DFT results

When K3 Te6 U2 V1 (C2/m) is calculated with r2SCAN+rVV10, the absolute value of the spin moment μS at the U site (SOC included) is 2.38 Bohr magnetons, the absolute value of the spin moment μS at the V site (SOC included) is 2.64 Bohr magnetons and the total spin magnetic moment with spin-orbit coupling is 7.78 μB per formula unit.
We ran r2SCAN+rVV10 on Br2 C1 Y2 (P-3m1) and found that its distance to the convex hull is 0.0 meV per atom, its energy of cohesion is 5.43 eV atom⁻¹ and its theoretical density is 4.90 g/cm^3.